rev-vdW-DF2 predicts that the reaction O2* → 2 O* on Ru(0001) precovered with 2.0 tmm per nm² (1.02 nm² cell, tmm: trimethylenemethane) (remark: not checked against measurements; an adsorbed state may be short-lived; it may split as it lands) has a reaction energy E_rxn, non-interacting separate adsorbates of -3.54 eV. optB88-vdW//rev-vdW-DF2 predicts that the reaction CH2CHC(O)CCHC* → CHCHC(O)CCHC* + H* on Mo(110) (remark: not checked against measurements) has a reaction energy E_rxn, non-interacting separate adsorbates of -0.47 eV.